First-principles data

Q: What does revPBE+D3(BJ) give for ordered AlAs0.75P0.25 (space group P-43m)?
A: The static dielectric constant is 10.7.

Task: estimate the PBE+D3(BJ) result for CrO3 (space group Ama2).
Answer: static dielectric constant 6.6

Q: What does PBE give for ordered Mg0.5Cd0.5S0.5Se0.5 (space group R3m)?
A: The static dielectric constant is 8.6.

Q: What does PBE give for RbCsGeF6 (space group F-43m)?
A: The static dielectric constant is 6.8.

Task: estimate the PBEsol result for NaBa2ReO6 (space group Fm-3m).
Answer: static dielectric constant 24.3

Q: What does PBEsol give for SnTiSr2O6 (space group I4/m)?
A: The static dielectric constant is 30.8.

Task: estimate the PBEsol result for YSi2TaO8 (space group I-4).
Answer: static dielectric constant 16.2

Q: What does r2SCAN give for ScF3 (space group R-3c)?
A: The static dielectric constant is 7.5.

Task: estimate the PBEsol result for ordered CaTe0.75Se0.25 (space group Pm-3m).
Answer: static dielectric constant 14.6

Q: What does PBEsol give for Mg2PBr (space group P-6m2) (remark: doubtful)?
A: The static dielectric constant is 12.1.

Q: What does PBEsol give for Li2AgNbS4 (space group P-42m)?
A: The static dielectric constant is 4.5.

Task: estimate the PBEsol result for SnGe2N4 (space group Pm) (remark: doubtful).
Answer: static dielectric constant 12.9

Q: What does PBEsol give for ordered Sc0.5In0.5N (space group P3m1)?
A: The static dielectric constant is 13.1.

Q: What does PBEsol give for macedonite (TiPbO3)?
A: The static dielectric constant is 78.0.
Measurements on TiPbO3 (P4mm) find a static permittivity of 200 (ceramic, approximate).

Q: What does PBEsol give for ilmenite-type ZnSiO3 (space group R-3)?
A: The static dielectric constant is 12.8.

Task: estimate the PBEsol result for AcOCl (space group P4/nmm).
Answer: static dielectric constant 13.7

Task: estimate the PBEsol result for CdCN2 (space group C2/m).
Answer: static dielectric constant 11.8

Q: What does PBE give for ZnBe3STe2Se (space group Cm)?
A: The static dielectric constant is 9.3.

Q: What does PBEsol give for ordered Ga0.2Al0.8As (space group Imm2)?
A: The static dielectric constant is 12.3.

Q: What does PBE give for TiO2 (space group P3221)?
A: The static dielectric constant is 8.5.
As measured, TiO2 (rutile, P42/mnm) has a static permittivity of 85 (ceramic).

Q: What does PBEsol give for TiSiO4 (space group Cmmm) (remark: doubtful)?
A: The static dielectric constant is 105.1.
When Ti0.5Si0.5O2 (alloy) is measured, the static permittivity is 23 (sol-gel film calcined at 600 C, 0.5 kHz to 13 MHz, approximate).

Task: estimate the PBE result for GaInO3 (space group R3c).
Answer: static dielectric constant 16.2

Q: What does PBEsol give for CaCdMgO3 (space group C2/m)?
A: The static dielectric constant is 10.7.

Q: What does PBEsol give for ordered ZrSi0.5Ge0.5O4 (space group I-4)?
A: The static dielectric constant is 17.1.

Task: estimate the LDA result for BaS2 (space group C2/c).
Answer: static dielectric constant 10.3

Task: estimate the r2SCAN result for ordered Mg0.75Zn0.25F2 (space group Immm).
Answer: static dielectric constant 5.7

Q: What does r2SCAN give for w-BN (space group P63mc)?
A: The static dielectric constant is 6.9.
Experimentally, BN (hexagonal, P63/mmc) has a static permittivity of 4.08 (ceramic, 298 K, at 1 MHz).

Task: estimate the PBEsol result for Al3InGa2P3As3 (space group Cm) (remark: doubtful).
Answer: static dielectric constant 12.6

Q: What does PBEsol give for ordered CuIn0.5Ga0.5O2 (space group P-3m1) (remark: doubtful)?
A: The static dielectric constant is 10.0.

Task: estimate the PBEsol result for La2Br5Cl (space group Pm).
Answer: static dielectric constant 9.7

Task: estimate the PBEsol result for SnSiGeN4 (space group Pm).
Answer: static dielectric constant 11.3

Q: What does PBE give for AlB3P4 (space group P-43m) (remark: doubtful)?
A: The static dielectric constant is 10.2.